DFT results

According to BEEF-vdW, the Co5IrSc6(010) surface (space group Cmmm) (19.7 Å film) has an E_vac − EF of 4.09 eV.

According to AM05, Pd7Y (space group Fm-3m) (remark: doubtful) has a DOS near EF (about ±0.4 eV) of 1.107 states/eV per atom.

According to HSE06, Al replacing Zn in ZnPtBa (space group P63/mmc) (25% Al) has a DOS near EF (about ±0.4 eV) of 0.440 states/eV per atom.

At the r2SCAN+rVV10 level, Cr replacing vanadium in VCa3N3 (space group Cmcm) (1 in 4) shows a substitution energy E_sub of 1.21 eV.

At the HISS level, the Cu2CaSrP2(11-20) surface (space group P-3m1) (4.0 Å film) shows a calculated bandgap energy of 1.76 eV.

At the r2SCAN+SOC level, In2Cu9Zr (space group R-3m) shows a DOS near EF (about ±0.4 eV) of 0.433 states/eV per atom.

At the WC level, IrTaTi2 (space group P4/mmm) shows a DOS near EF (about ±0.2 eV) of 0.907 states/eV per atom and an average vF of 3.544 10⁵ m/s.

At the r²SCAN level, Bi replacing Sb (next to 1 Al and 3 In) in AlInPSb (space group P3m1) (1 in 18) shows a substitution energy E_sub of 0.61 eV.